Simulation summary

formula, symmetry, system, method, remark, result
NbSe2, P63/mmc, "P substituting for Se (site 2 of 2), 1 in 32", BEEF-vdW, "doubtful: the cells may differ in a second way, such as a distortion that only some of them made, so their differences needn't come from the stated change", density of states within about 0.4 eV of the Fermi level 0.620 states/eV per atom
HfCoNiIn, F-43m, -, GGA-PBEsol, -, density of states within about 0.4 eV of the Fermi level 0.774 states/eV per atom; spin polarisation near the Fermi level -10.26 %; largest spin moment on one atom 0.529 μB